monoclinic SnSi7C5Ge3 (Pm) by PBEsol => mean atomic volume 14 Å3/atom
tetragonal WSnLi2O6 (P4/m) by PBEsol => lowest Γ-point phonon frequency excluding acoustic modes (imaginary reported as negative) -200.7 cm-1